| Formula | Case | Method | Remark | Surface energy (mean of both faces) [J/m²] | Energy relative to the bulk monoclinic (P21/c) phase [meV per cation] | Magnitude of the difference between its faces' vacuum levels [eV] |
|---|---|---|---|---|---|---|
| isolated slab with 4 metal-atom layers built from bulk P21/c HfO2 in the (110) orientation | bare | LDA on r²SCAN+rVV10 geometries | not checked against measurements | 1.65 | 977.5 | 0.00 |
| isolated slab with 6 metal-atom layers built from bulk P21/c ZrO2 in the (-101) orientation | bare | r²SCAN on r²SCAN+rVV10 geometries | not checked against measurements | 1.42 | 521.0 | 0.00 |
| isolated slab with 3 metal-atom layers built from bulk P21/c Hf0.5Zr0.5O2 in the (011) orientation | Hf and Zr in alternate planes, bare | PBEsol on r²SCAN+rVV10 geometries | not checked against measurements | 1.65 | 1287.4 | 0.70 |